## ZrO2:Co (Pca2₁, 6.25% cation-site substitution, 3.12% of O sites vacant for charge balance), unstressed, one Zr30Co2O62 SQS, uniform polarization inversion, SA-type oxygen displacement across the cation planes, Pbcm structure on the path
DFT-PBEsol results
remark: the same calculation in r2SCAN+rVV10 missed its lab check; real films switch at far lower fields
homogeneous-switching coercive field from the path's steepest slope, forward: 13.3 MV/cm
intrinsic coercive field from the maximum slope of the switching path, backward: 13.3 MV/cm

## lanthanum- and gadolinium-doped Pca2_1 HfO2 with the two dopants on 3.12% and 3.12% of the cation sites respectively and 1.56% of the O sites vacant for charge compensation, mechanically free, single SQS configuration Hf30LaGdO63, uniform polarization flip, spacer layers turn polar and polar layers turn into spacers
DFT (r2SCAN) results
remark: the same calculation in r2SCAN+rVV10 missed its lab check; another path to the same state is lower; real films switch at far lower fields
homogeneous-switching coercive field from the path's steepest slope, forward: 13.4 MV/cm
intrinsic coercive field from the maximum slope of the switching path, backward: 11.8 MV/cm

## ZnO (wurtzite), Sc content 4.17% of cation sites, compensating cation vacancies 2.08% of cation sites, stress-free, single Zn45Sc2O48 special quasirandom structure, collective polarization reversal through the hexagonal-BN-like intermediate
DFT-PBEsol results
remark: the same calculation in r2SCAN+rVV10 missed its lab check; real films switch at far lower fields
homogeneous-switching coercive field from the path's steepest slope, forward: 14.0 MV/cm
intrinsic coercive field from the maximum slope of the switching path, backward: 15.2 MV/cm

## polar orthorhombic (Pca21) Hf0.5Zr0.5O2 with Ti on 3.12% of the cation sites, stress-free, one quasi-random Zr16Hf15TiO64 cell, uniform polarization reversal with the polar and spacer layers swapping roles
r²SCAN+rVV10 results
remark: this method missed its lab check; another path to the same state is lower; real films switch at far lower fields
homogeneous-switching coercive field from the path's steepest slope, forward: 15.8 MV/cm
intrinsic coercive field from the maximum slope of the switching path, backward: 15.6 MV/cm

## polar Pca2₁ phase of HfO2 with 3.12 cat.% Y and 3.12 cat.% Nb, zero stress, single Hf30YNbO64 SQS, homogeneous polarization switching via the tetragonal phase
DFT (r2SCAN) results
remark: the same calculation in r2SCAN+rVV10 missed its lab check; real films switch at far lower fields
homogeneous-switching coercive field from the path's steepest slope, forward: 17.3 MV/cm
intrinsic coercive field from the maximum slope of the switching path, backward: 16.1 MV/cm

## polar orthorhombic (Pca21) HfO2 with Y on 3.12% of the cation sites and Ta on 3.12% of the cation sites, stress-free, one quasi-random Hf30YTaO64 cell, uniform polarization reversal with the polar and spacer layers swapping roles
DFT-PBEsol results
remark: the same calculation in r2SCAN+rVV10 missed its lab check; another path to the same state is lower; real films switch at far lower fields
homogeneous-switching coercive field from the path's steepest slope, forward: 15.6 MV/cm
intrinsic coercive field from the maximum slope of the switching path, backward: 15.9 MV/cm

## Pca21-phase ZrO2 in which Ce fills adjacent cation planes normal to a in turn, on 12.5% of the cation sites, Zr28Ce4O64 cell at zero stress, coherent polarization reversal via the tetragonal structure
DFT (LDA) results
remark: the same calculation in r2SCAN+rVV10 missed its lab check; real films switch at far lower fields
homogeneous-switching coercive field from the path's steepest slope, forward: 7.8 MV/cm
intrinsic coercive field from the maximum slope of the switching path, backward: 7.8 MV/cm

## wurtzite Al0.67Sc0.33N with Lu on 8.33% of the cation sites, stress-free, one quasi-random Al28Sc16Lu4N48 cell, uniform polarization reversal through the layered hexagonal structure
DFT (LDA) results
remark: the same calculation in r2SCAN+rVV10 missed its lab check; real films switch at far lower fields
homogeneous-switching coercive field from the path's steepest slope, forward: 7.0 MV/cm
intrinsic coercive field from the maximum slope of the switching path, backward: 6.7 MV/cm

## GaN (wurtzite), Gd content 16.7% of cation sites, +3% biaxially strained (0001) film, disorder represented by a single Ga40Gd8N48 SQS, concerted polarization flip through the flat-layered hexagonal structure
DFT (LDA) results
remark: the same calculation in r2SCAN+rVV10 missed its lab check; real films switch at far lower fields
homogeneous-switching coercive field from the path's steepest slope, forward: 28.3 MV/cm
intrinsic coercive field from the maximum slope of the switching path, backward: 28.4 MV/cm

## Pca2₁ HfO2, (011)-oriented film under -2% epitaxial (biaxial) strain, coherent switching by the shift-across (SA) path through Pbcm
DFT (r2SCAN) results
remark: the same calculation in r2SCAN+rVV10 missed its lab check; real films switch at far lower fields
homogeneous-switching coercive field from the path's steepest slope, forward: 18.5 MV/cm
intrinsic coercive field from the maximum slope of the switching path, backward: 18.5 MV/cm

## GaN (wurtzite), B content 4.17% of cation sites, stress-free, single Ga46B2N48 special quasirandom structure, collective polarization reversal through the hexagonal-BN-like intermediate
r²SCAN+rVV10 results
remark: this method missed its lab check; real films switch at far lower fields
homogeneous-switching coercive field from the path's steepest slope, forward: 38.4 MV/cm
intrinsic coercive field from the maximum slope of the switching path, backward: 38.4 MV/cm

## HfO2:Mg (Pca2₁, 6.25% cation-site substitution, 3.12% of O sites vacant for charge balance), unstressed, one Hf30Mg2O62 SQS, uniform polarization inversion, SA-type oxygen displacement across the cation planes, Pbcm structure on the path
r²SCAN+rVV10 results
remark: this method missed its lab check; real films switch at far lower fields
homogeneous-switching coercive field from the path's steepest slope, forward: 22.4 MV/cm
intrinsic coercive field from the maximum slope of the switching path, backward: 16.8 MV/cm

## HfO2:Sr (Pca2₁, 3.12% cation-site substitution, 1.56% of O sites vacant for charge balance), (001) epitaxial film, biaxial strain of +1%, alloy modelled by one Hf31SrO63 SQS, spatially uniform switching by oxygen transit through the metal planes, via Pbcm
DFT (r2SCAN) results
remark: the same calculation in r2SCAN+rVV10 missed its lab check; real films switch at far lower fields
homogeneous-switching coercive field from the path's steepest slope, forward: 19.0 MV/cm
intrinsic coercive field from the maximum slope of the switching path, backward: 18.5 MV/cm

## ZnO (wurtzite), Cd content 8.33% of cation sites, stress-free, single Zn44Cd4O48 special quasirandom structure, collective polarization reversal through the hexagonal-BN-like intermediate
DFT-PBEsol results
remark: the same calculation in r2SCAN+rVV10 missed its lab check; real films switch at far lower fields
homogeneous-switching coercive field from the path's steepest slope, forward: 19.1 MV/cm
intrinsic coercive field from the maximum slope of the switching path, backward: 18.5 MV/cm

## HfO2 in the polar orthorhombic Pca2_1 structure with Ca replacing 3.12% of the cations and O vacancies on 1.56% (compensating) and 1.56% (uncompensated) of the O sites, mechanically free, single SQS configuration Hf31CaO62, uniform polarization flip, spacer layers turn polar and polar layers turn into spacers
DFT-PBEsol results
remark: the same calculation in r2SCAN+rVV10 missed its lab check; real films switch at far lower fields
homogeneous-switching coercive field from the path's steepest slope, forward: 14.7 MV/cm
intrinsic coercive field from the maximum slope of the switching path, backward: 10.5 MV/cm

## wurtzite GaN with Sc on 50% of the cation sites, (0001) film at 0% biaxial strain, one quasi-random Ga24Sc24N48 cell, uniform polarization reversal through the layered hexagonal structure
DFT-PBEsol results
remark: the same calculation in r2SCAN+rVV10 missed its lab check; real films switch at far lower fields
homogeneous-switching coercive field from the path's steepest slope, forward: 14.3 MV/cm
intrinsic coercive field from the maximum slope of the switching path, backward: 14.1 MV/cm

## polar orthorhombic (Pca21) HfO2 with Zr on 50% of the cation sites, stress-free, one quasi-random Hf16Zr16O64 cell, uniform polarization reversal with the polar and spacer layers swapping roles
r²SCAN+rVV10 results
remark: this method missed its lab check; another path to the same state is lower; real films switch at far lower fields
homogeneous-switching coercive field from the path's steepest slope, forward: 17.5 MV/cm
intrinsic coercive field from the maximum slope of the switching path, backward: 17.3 MV/cm

## lanthanum- and gallium-doped Pca2_1 ZrO2 with the two dopants on 3.12% and 3.12% of the cation sites respectively and 1.56% of the O sites vacant for charge compensation, unstressed, one Zr30LaGaO63 SQS, uniform polarization inversion, SA-type oxygen displacement across the cation planes, Pbcm structure on the path
DFT-PBEsol results
remark: the same calculation in r2SCAN+rVV10 missed its lab check; real films switch at far lower fields
homogeneous-switching coercive field from the path's steepest slope, forward: 14.0 MV/cm
intrinsic coercive field from the maximum slope of the switching path, backward: 13.8 MV/cm

## (Zn, Zr)-codoped w-AlN with Zn on 16.7% and Zr on 16.7% of cation sites, stress-free, single Al32Zn8Zr8N48 special quasirandom structure, collective polarization reversal through the hexagonal-BN-like intermediate
DFT (r2SCAN) results
remark: the same calculation in r2SCAN+rVV10 missed its lab check; real films switch at far lower fields
homogeneous-switching coercive field from the path's steepest slope, forward: 21.9 MV/cm
intrinsic coercive field from the maximum slope of the switching path, backward: 21.5 MV/cm

## cerium-doped HfO2 in the polar Pca2_1 phase, Ce on 25% of cation sites, unstressed, one Hf24Ce8O64 SQS, uniform polarization inversion, SA-type oxygen displacement across the cation planes, Pbcm structure on the path
DFT (r2SCAN) results
remark: the same calculation in r2SCAN+rVV10 missed its lab check; real films switch at far lower fields
homogeneous-switching coercive field from the path's steepest slope, forward: 15.3 MV/cm
intrinsic coercive field from the maximum slope of the switching path, backward: 15.0 MV/cm

## Al0.75Sc0.25N (wurtzite), Y content 8.33% of cation sites, -1% biaxially strained (0001) film, disorder represented by a single Al32Sc12Y4N48 SQS, concerted polarization flip through the flat-layered hexagonal structure
r²SCAN+rVV10 results
remark: this method missed its lab check; real films switch at far lower fields
homogeneous-switching coercive field from the path's steepest slope, forward: 29.6 MV/cm
intrinsic coercive field from the maximum slope of the switching path, backward: 28.3 MV/cm

## ZrO2:Ca (Pca2₁, 3.12% cation-site substitution, 1.56% of O sites vacant for charge balance), (001) epitaxial film, biaxial strain of -2%, alloy modelled by one Zr31CaO63 SQS, spatially uniform switching by oxygen transit through the metal planes, via Pbcm
DFT (LDA) results
remark: the same calculation in r2SCAN+rVV10 missed its lab check; real films switch at far lower fields
homogeneous-switching coercive field from the path's steepest slope, forward: 18.1 MV/cm
intrinsic coercive field from the maximum slope of the switching path, backward: 18.9 MV/cm

## polar orthorhombic (Pca21) HfO2 with Ca on 3.12% of the cation sites and compensating vacancies on 1.56% of the O sites, (001) film at +1% biaxial strain, one quasi-random Hf31CaO63 cell, uniform polarization reversal with the polar and spacer layers swapping roles
DFT-PBEsol results
remark: the same calculation in r2SCAN+rVV10 missed its lab check; real films switch at far lower fields
homogeneous-switching coercive field from the path's steepest slope, forward: 25.4 MV/cm
intrinsic coercive field from the maximum slope of the switching path, backward: 18.1 MV/cm

## Nb,N-codoped polar orthorhombic HfO2 (Pca2₁) with Nb on 12.5% of cation sites and N on 6.25% of anion sites, unstressed, one Hf28Nb4O60N4 SQS, uniform polarization inversion, SA-type oxygen displacement across the cation planes, Pbcm structure on the path
r²SCAN+rVV10 results
remark: this method missed its lab check; real films switch at far lower fields
homogeneous-switching coercive field from the path's steepest slope, forward: 17.0 MV/cm
intrinsic coercive field from the maximum slope of the switching path, backward: 16.3 MV/cm